DFT results

r2SCAN+rVV10 gives the band of the antisymmetric C-H stretch of CH3 bonded to C (2 modes per cell) at the reacting site before the step Et* → CH2=CH2* + H* (earlier: Et is adsorbed alone) on bare ruthenium (0001) substrate (computational cell 1.0 nm² in area) (remark: not checked against measurements) an infrared intensity I⊥ (per cell, field perpendicular to the surface plane) of 4.8 km/mol.
DFT-r2SCAN predicts that W diffusing interstitially in tantalum diboride [#191] has a magnetic moment of W in the lowest-energy state of 0 μB, a defect relaxation volume in the ground state of 29.2 Å3 and a minimum W-B distance in the ground state of 2.02 Å.